Simulation summary

## Mo2EuNaO8 (#82)
r²SCAN shifted to the HSE06 gap results
photon energy hν at the 1 per micron onset of direct absorption: 3.11 eV
calculated absorption onset energy minus bandgap: 0.05 eV
photon energy hν at the 10 per micron onset of direct absorption: 3.20 eV
direct-transition absorption coefficient α(589 nm): 0.00 per μm
ideal solar cell efficiency for a 0.5 μm thick absorber with direct absorption only: 3.5 %

## YGdO2Cl2 (#99)
r²SCAN shifted to the HSE06 gap results
photon energy hν at the 1 per micron onset of direct absorption: 6.39 eV
calculated absorption onset energy minus bandgap: 0.06 eV
photon energy hν at the 10 per micron onset of direct absorption: 6.52 eV
direct-transition absorption coefficient α(589 nm): 0.00 per μm
ideal solar cell efficiency for a 0.5 μm thick absorber with direct absorption only: 0.0 %

## PuBaRbO4 (#107)
r²SCAN shifted to the HSE06 gap results
photon energy hν at the 1 per micron onset of direct absorption: 3.15 eV
calculated absorption onset energy minus bandgap: 0.40 eV
photon energy hν at the 10 per micron onset of direct absorption: 3.61 eV
direct-transition absorption coefficient α(589 nm): 0.00 per μm
ideal solar cell efficiency for a 0.5 μm thick absorber with direct absorption only: 2.0 %

## ordered Ge0.5Si0.5O2 (#152)
r²SCAN shifted to the HSE06 gap results
photon energy hν at the 1 per micron onset of direct absorption: 7.38 eV
calculated absorption onset energy minus bandgap: 0.87 eV
photon energy hν at the 10 per micron onset of direct absorption: 7.70 eV
direct-transition absorption coefficient α(589 nm): 0.00 per μm
ideal solar cell efficiency for a 0.5 μm thick absorber with direct absorption only: 0.0 %

## Sn3In4O12 (#2)
r²SCAN shifted to the HSE06 gap results
photon energy hν at the 1 per micron onset of direct absorption: 3.10 eV
calculated absorption onset energy minus bandgap: 0.34 eV
photon energy hν at the 10 per micron onset of direct absorption: 4.12 eV
direct-transition absorption coefficient α(589 nm): 0.00 per μm
ideal solar cell efficiency for a 0.5 μm thick absorber with direct absorption only: 4.0 %

## Hf5Rb4O12 (#164)
r²SCAN shifted to the HSE06 gap results
photon energy hν at the 1 per micron onset of direct absorption: 5.54 eV
calculated absorption onset energy minus bandgap: 0.32 eV
photon energy hν at the 10 per micron onset of direct absorption: 6.15 eV
direct-transition absorption coefficient α(589 nm): 0.00 per μm
ideal solar cell efficiency for a 0.5 μm thick absorber with direct absorption only: 0.0 %

## Dy2S2ICl (#25)
r²SCAN+rVV10 shifted to the HSE06 gap results
remark: 4f levels left out
photon energy hν at the 1 per micron onset of direct absorption: 3.75 eV
calculated absorption onset energy minus bandgap: 0.20 eV
photon energy hν at the 10 per micron onset of direct absorption: 4.10 eV
direct-transition absorption coefficient α(589 nm): 0.00 per μm
ideal solar cell efficiency for a 0.5 μm thick absorber with direct absorption only: 0.6 %

## K3MnF6 (P21/c)
r²SCAN+U shifted to the HSE06 gap results
photon energy hν at the 1 per micron onset of direct absorption: 6.11 eV
calculated absorption onset energy minus bandgap: 2.53 eV
photon energy hν at the 10 per micron onset of direct absorption: 6.99 eV
direct-transition absorption coefficient α(589 nm): 0.00 per μm
ideal solar cell efficiency for a 0.5 μm thick absorber with direct absorption only: 0.2 %